{"formula": "tetragonal Sc₂La₂Sb₂P", "sg": "I4/mmm, #139", "xc": "r2SCAN+rVV10", "field gradient Vzz (P) [×10²¹ V/m²]": 2.45, "field gradient's asymmetry (P)": 0.00}
{"formula": "La3PtCu", "sg": "C2/m", "xc": "r²SCAN", "field gradient Vzz (Cu) [×10²¹ V/m²]": 5.01, "field gradient's asymmetry (Cu)": 0.70, "quadrupole coupling size (Cu) [MHz]": 26.6, "highest NQR line (Cu) [MHz]": 14.4}